Compound, Space group, Theory, Result
Mg₂Al₂Se₄S, P-3m1, HSE06 hybrid DFT, calculated band gap 2.40 eV
Tl₄HgBr₆, P4/mnc, r2SCAN+rVV10, hole mass (in the ab plane) 0.88 m_e; hole mass (along c) 0.48 m_e